Calculated properties

* the transition state of the gas-phase ligand exchange VOCl3 + Al(N(CH3)2)3 → VO(N(CH3)2)Cl2 + Al(N(CH3)2)2Cl, singlet path, step 1 of 2: ωB97X-D3(BJ) aluminum–chlorine distance for the bond that the reaction forms 3.06 Å, Mayer bond index of the Al-Cl bond that the reaction creates 0.09
* gas-phase formation of AlHCl2 and CH4 from AlH(CH3)Cl and HCl by protonolysis: ωB97X-D3(BJ) length of the newly formed Al–Cl bond in the first product 2.08 Å, Mayer bond order (MBO) of the newly formed Al–Cl bond in the first product 1.23, Al Hirshfeld charge (first product) 0.54 e, H–C internuclear separation for the new bond in the second-listed product 1.10 Å, Mayer bond index for the H-C bond formed in the second product 1.00